First-principles data

Within PET-OMat-S (machine-learned potential), ZnCd3STe3 (space group R3m, no. 160) is found to have a volume per atom of 31.9 Å³/atom.

InAl3S4 (space group P63mc) was studied in TASK, where its average electron effective mass equals 0.67 m₀.

BaGa2SiSe6 (space group P1, no. 1) was studied in SOGGA11 (remark: doubtful: it includes the strain energy of another functional's geometry), where its E_form equals -0.72 eV/atom.

Within HSE06 hybrid DFT, KInSTe (space group Cc, no. 9) is found to have an average of the 4 shortest interatomic distances from the K site of 3.361 Å.

Within DFT (PBEsol), VMo2B2 (space group P4/mbm, no. 127) is found to have an E_form of -0.63 eV/atom.

Within r2SCAN+rVV10, HfSn3O8 (space group I-42m, no. 121) (remark: doubtful: the cell and its end members may not have kept one structure) is found to have an enthalpy of mixing ΔH_mix from the P42/nmc end members HfO2 and SnO2 of -10.06 meV atom⁻¹.

HfNi5 (space group Cmmm, no. 65) ((100) plane strained biaxially by +1.5%) was studied in HISS, where its density of states within about 0.2 eV of the Fermi energy equals 0.338 states/eV per atom, its strain energy Es equals 4.372 meV atom⁻¹ and its mean biaxial stress (tension positive) equals 3.776 GPa.

Rb2MgSiS4 (space group I-42m) was studied in PET-OMAD-S (machine-learned potential), where its frequency of the lowest Γ-point optical mode (negative values denote imaginary frequencies) equals 57.75 cm⁻¹.